First-principles data

When AgCu<sub>8</sub> in P-31m is calculated with DFT (PBEsol), the average volume per atom is 12.0 Å³/atom.
When InB2N3 in P63/m (at 2 GPa) is calculated with optB88-vdW, the effective mass of electrons is 0.28 m0.